- hexagonal AsB2Ba2F18H3 [P6_3/mmc]: r2SCAN m_h* (ab plane) 19 m₀